PBE+D3(BJ) predicts that Au₂Cu in P3̄m1 (+1.5% (0001) biaxial strain, out-of-plane dimension fixed) has a theoretical band gap of 0.0 eV. HSE06 predicts that SnWO₅ in I4mm (at 20 gigapascals) has a theoretical band gap of 1.6 eV.